Calculated properties

According to r2SCAN with HSE06 band edges, Mn on Zn's site in AgZn2GaSe4 (I-42m) (remark: further charges may be stable; Its formation energy is below zero at every Fermi level, so either the crystal takes up this defect in bulk, or a competing phase that would limit it isn't listed) has an unpaired electron count at charge 0 of 5.
According to r2SCAN with HSE06 band edges, O-site C (CO) in Ag2Ti4O9 (C2/m) (Wyckoff site 4i, x = 0.48, y = 0, z = 0.14) has an unpaired electron count at charge +4 of 0.00, an unpaired electron count at charge +2 of 0.00, an unpaired electron count at charge 0 of 0.00, an unpaired electron count at charge -1 of 1 and an unpaired electron count at charge -2 of 0.00.
At the r2SCAN with HSE06 band edges level, Nb vacancy in KNbS2 (P63/mmc) (remark: further charges may be stable) shows an unpaired electron count at charge 0 of 1 and an unpaired electron count at charge -1 of 2.
According to r2SCAN+rVV10 with HSE06 band edges, Ba-site La (LaBa) in BaMgBiF (P4/nmm) (remark: further charges may be stable) has an unpaired electron count at charge +1 of 0.00 and an unpaired electron count at charge 0 of 1.